Computed values

We ran HSE06 on r2SCAN+rVV10 geometries on layered hexagonal (held flat) Al0.75Sc0.25N with As on 4.17% of the anion sites (stress-free, one quasi-random Al36Sc12N46As2 cell) (remark: this method missed its lab check) and found that its calculated bandgap (counting any defect levels) is 2.45 eV.

When a bilayer of GaSe-type Ga2SSe (Se-Ga-Ga-S from the bottom) on ZrS2 in AbC AccA stacking (sites lettered from the bottom, anions in capitals, strained to a common lattice) is calculated with HSE06 on r2SCAN+rVV10 geometries (remark: not checked against measurements), the calculated bandgap is 1.26 eV.

We ran HSE06 on r2SCAN+rVV10 geometries on (Sr, Hf)-codoped w-GaN with Sr on 4.17% and Hf on 4.17% of cation sites (stress-free, one quasi-random Ga44Sr2Hf2N48 cell) (remark: this method missed its lab check) and found that its calculated bandgap (counting any defect levels) is 2.90 eV.

We ran DD-PBE0 on r2SCAN+rVV10 geometries on perovskite-phase SrTiO3 with Ca occupying 1 of the Sr sites and Hf occupying 1 of the Ti sites in 8 formula units (one quasi-random cell, stress-free, space group P1) (remark: not checked against measurements) and found that its calculated bandgap is 3.76 eV.

When (Mg, Si)-codoped w-GaN with Mg on 8.33% and Si on 8.33% of cation sites ((0001) film at +2% biaxial strain, one quasi-random Ga40Mg4Si4N48 cell) is calculated with PBEsol (remark: the same calculation in HSE06 missed its lab check), the calculated bandgap (counting any defect levels) is 1.66 eV.

When polar orthorhombic (Pca21) HfO2 with Ce on 6.25% of the cation sites ((001) film at +3% biaxial strain, one quasi-random Hf30Ce2O64 cell, lowest unconstrained path found for polarization reversal in 32 formula units) is calculated with HSE06 on r2SCAN+rVV10 geometries, the calculated bandgap (at the transition state) is 3.88 eV.

We ran optB86b-vdW on a bilayer of H-MoSTe (Te-Mo-S from the bottom) on MoSe2 in AbA BcB stacking (sites lettered from the bottom, anions in capitals, strained to a common lattice) (remark: not checked against measurements) and found that its calculated bandgap is 0.72 eV.

We ran PBEsol on polar orthorhombic (Pca21) Hf0.5Zr0.5O2 with Sn on 6.25% of the cation sites (clamped to the polar phase's (111) plane at 0% biaxial strain, in its own lowest orientation, one quasi-random Hf15Zr15Sn2O64 cell) (remark: not checked against measurements) and found that its calculated bandgap (counting any defect levels) is 3.64 eV.